Calculations on Si3Ge (P-4m2) doped with zinc to 7.5×10²⁰ cm⁻³ (2.08% of the silicon sites) (ordered alloy, periodic array of neutral dopants, site beside 2 Si and 2 Ge, at the undoped r2SCAN lattice, site symmetry mm2) with r2SCAN (remark: not checked against measurements; another form is close in energy, and other methods may prefer it) yield a mean nearest-neighbor distance of Zn of 2.394 Å, a shortest nearest-neighbor distance of Zn of 2.361 Å, a longest nearest-neighbor distance of Zn of 2.428 Å, a displacement of Zn from the lattice site of 0.06 Å, a mean nearest-neighbor distance of the replaced atom in the undoped host of 2.379 Å and a mean linear lattice strain if the cell were freed of 0.045 %.

Calculations on F-43m GaP containing 7.7×10²⁰ cm⁻³ of Zn_Ga defects (3.12% of Ga sites) (periodic array of neutral dopants, at the undoped r2SCAN lattice, site symmetry -43m) with r2SCAN (remark: not checked against measurements) yield a mean nearest-neighbor distance of Zn of 2.348 Å, a displacement of Zn from the lattice site of 0.00 Å and a mean nearest-neighbor distance of the replaced atom in the undoped host of 2.361 Å.